Computed values

| crystal | symmetry | system | functional | remark | result | experimental value |
|---|---|---|---|---|---|---|
| half-Heusler ThNiSn | - | - | AMSET without the carriers' screening of phonons (r²SCAN's bands fitted to HSE06's, with spin-orbit coupling) | - | AMSET-calculated hole mobility μ_h at 300 K 1051 cm²/Vs; maximum p-type power factor at 300 K from AMSET 67.4 μW/(cm K²); thermoelectric power from AMSET for 10¹⁹ holes/cm³ at 300 K 232 uV/K; peak p-type ZT at 300 K with an assumed lattice thermal conductivity 1.01; AMSET hole mobility along the second-best axis at 300 K 1051 cm²/Vs; polar optical phonon scattering rate of holes in the pure crystal at 300 K 6.3 per ps | - |
| LaRhGa4 | Cmcm | (130) surface | r2SCAN | - | surface energy σ 1.09 J/m2 | - |
| monoclinic CrTiTe4 (chromium titanium telluride) | C2/m, no. 12 | - | r2SCAN | - | red-green coordinate a* minus yellow-blue coordinate b* 0.8 | - |
| monoclinic Rb2BaO2 (rubidium barium oxide) | P21/c, no. 14 | - | PBE0 | without LO-TO splitting | maximum zone-center phonon frequency (no LO-TO splitting) 436 cm⁻¹ | - |
| BiNiTe | Pmn21 | - | r²SCAN+rVV10 | - | theoretical density 9.53 g/cm^3; energy relative to competing phases -23 meV/atom; E_coh per atom 3.50 eV/atom; density of states at the Fermi energy 0.59 per eV per atom | - |
| tetragonal intermetallic Mn3FeCo4 | P4/mmm, no. 123 | - | Meep, on r²SCAN | - | WGP ER (λ = 248 nm) 22.9 dB; wire grid polarizer transmission (248 nm) 52 % | - |
| half-Heusler HfNiSn | F-43m | - | r²SCAN's bands fitted to HSE06's (with spin-orbit coupling) | - | E_g used (HSE06+SOC) 0.40 eV | - |
| orthorhombic intermetallic Na3Ba2Cu2 | Cmmm, no. 65 | - | r2SCAN | - | e-ph-limited resistivity at 300 K, minimised over current direction 39.33 micro-ohm cm | - |
| AlB2-type YB2(21-31) | P6/mmm, no. 191 | - | r2SCAN | - | surface energy σ 1.98 J/m2 | - |
| chalcopyrite CuInTe2 | - | - | Meep, on r²SCAN with the gap of HSE06 | - | contrast for dense lines and spaces on the mask 94.7 %; two-pitch best-focus delta of the mask 6.0 nm | - |
| orthorhombic ScVO3 (scandium vanadium oxide) | Ibca, no. 73 | - | r2SCAN | - | V/N 11.1 Å^3/atom | - |
| Mg2Ni3O8 | R-3m | (01-12) surface, no spin | r²SCAN+U | - | surface energy σ 1.38 J/m2 | - |
| monoclinic Li4VO4F | P21, no. 4 | carriers: both | HSE06 | or more | HSE06 electron effective mass along the heaviest direction 50 m₀ | - |
| tetragonal ordered ZnTe0.2Se0.8 | I-4m2, no. 119 | - | r²SCANh, of the electrons alone, at long wavelengths | - | birefringence Δn 0.007; refractive index (RI) 2.524 | - |
| monoclinic CuHgInTe3 (copper mercury indium telluride) | Cc, no. 9 | - | HSE06+D3 | - | calculated direct gap E_g^dir 0.74 eV; calculated band gap including spin-orbit coupling 0.52 eV; theoretical density 6.95 g/cm^3; energy relative to competing phases 5 meV/atom | - |
| Li3Ni5O10 | P1 | - | r²SCAN+U | - | thermal-conductivity-weighted median phonon mean free path Λ_50 at 300 K (Boltzmann transport, r2SCAN with Hubbard U) 26.9 nm; four-phonon contribution to the total scattering rate of heat-carrying phonons at 300 K (BTE, r2SCAN+U) 6.3 %; proportion of r2SCAN+U κ_lat remaining with grain-boundary scattering in 50 nm grains at 300 K 61.9 % | - |
| chalcopyrite CuGaTe2 | - | - | r2SCAN | - | ΔE_f -0.35 eV/atom | formation enthalpy -168.2 kJ/mol, or -0.4358 eV/atom |
| La2Rh6B | Fm-3m | (110) surface | r2SCAN | - | surface energy σ 1.63 J/m2 | - |
| monoclinic MnFeB (manganese iron boride) | C2/m, no. 12 | - | r2SCAN | - | V/N 9.4 Å^3/atom | - |
| cubic Ba4As3 (barium arsenide) | I-43d, no. 220 | - | r²SCAN+rVV10 | - | bulk modulus K 35 GPa | - |
| cubic intermetallic RuRh7 | Fm-3m, no. 225 | - | phonons alone in r²SCAN, at 300 K | - | electron mean free path λ at 300 K (r2SCAN, with any SOC correction) 6.1 nm; resistivity due to electron-phonon scattering at 300 K 7.17 micro-ohm cm | - |
| monoclinic ordered In0.25Al0.75N | Cm, no. 8 | - | HSE06 | - | calculated band-gap energy 3.57 eV | - |
| tetragonal Nb4CoSi (niobium cobalt silicide) | P4/mcc, no. 124 | (210) facet, non-spin-polarized | r2SCAN | - | surface energy σ 2.83 J/m2 | - |
| tetragonal intermetallic TaMnPd6 | P4/mmm, no. 123 | - | r2SCAN | - | ΔE_f -0.48 eV/atom | - |